Crystal & Case & Functional & Remark & ¹⁷O QCC (C_Q) [MHz] & Quadrupolar asymmetry parameter η_Q \\
\hline
InGaZnO4 quenched into the amorphous state at 270 K ps⁻¹ & O atom (bonded to 1 In and 3 Ga at 1.86 to 2.62 Å), defect-free, quenched sample 4 & r2SCAN & such values missed their lab check; a learned potential made the glass; the sign means little, as η is near 1 & -3.44 & 0.92 \\